According to SOGGA11, tetragonal MgSe2 (space group I4/mcm) has a cell volume per atom of 20.1 Å³/atom.
At the hybrid DFT (HSE06) level, monoclinic Ca3FeCu2O6 (space group C2/m) shows a cell volume per atom of 11.9 Å³/atom.
At the DFT (PBEsol) level, hexagonal Mo2Si2C (space group P63/mmc) shows an E_form of -0.14 eV/atom.
According to hybrid DFT (HSE06), cubic Fr2NaGaF6 (space group Fm-3m) (at the lattice parameters of Fr2NaInF6) has a theoretical smallest direct gap of 7.553 eV.
At the DFT (PBEsol) level, orthorhombic Mg2NiGa3 (space group Pmm2) shows an electronic DOS in a window of about ±0.2 eV centered on the Fermi energy of 0.344 states/eV per atom.
According to DFT (PBEsol), cubic Y2RhPd (space group Fm-3m) has an electron-phonon coupling strength λ of 0.224 and an electronic mean free path at T = 300 K of 13.71 nm.
At the hybrid DFT (HSE06) level, TiCoBi (space group F-43m) (remark: without LO-TO splitting) shows an ω_max(Γ) of 246 cm^-1.
According to r²SCAN+D3(BJ), monoclinic Mg2LaTaO6 (space group C2/m) (remark: doubtful: it includes the strain energy of another functional's geometry) has an E_form of -3.12 eV/atom.
According to r²SCAN+D3(BJ)-ATM, cubic Sr3PBr3 (space group Pm-3m) has a theoretical smallest direct gap of 1.829 eV.
At the DD-PBE0 level, tetragonal zircon BiVO4 (space group I41/amd) shows a theoretical energy gap of 3.82 eV.
At the AM05 level, tetragonal PtRhB2 (space group I-4m2) (at 4.5 GPa) shows an electronic DOS in a window of about ±0.2 eV centered on the Fermi energy of 0.485 states/eV per atom and a mean carrier speed at the Fermi energy of 4.726 10⁵ m/s.
At the HISS level, monoclinic SiO2 (space group Cc) (biaxially strained by +1.6% in the (010) plane) shows a theoretical energy gap of 8.40 eV. When unstrained SiO2 (phase not stated) is measured, the band gap is 9.0 eV (indirect).
At the hybrid DFT (HSE06) level, Nb2RhNiCu2Al2 (space group P-4m2) shows a cell volume per atom of 14.0 Å³/atom.
At the PET-MAD-S 1.6 (machine-learned potential) level, hexagonal Ti4C2AsSe (space group P-6m2) (remark: without LO-TO splitting) shows an ω_max(Γ) of 557 cm^-1.
According to DFT (PBEsol), trigonal Ba2SeH2 (space group P-3m1) (at the lattice parameters of Sr2SeH2) has a total (electronic + ionic) dielectric constant of 9.5.
At the DFT (PBEsol) level, tetragonal Cs3RbS2 (space group P-4m2) shows a hole eff. mass (directional harmonic avg.) of 1.920 mₑ, an isotropic shear modulus μ (Hill approximation) of 6.55 GPa, a modulus of elasticity (Hill average) of 17.30 GPa, a C11 of 24.42 GPa and a C12 of 13.97 GPa.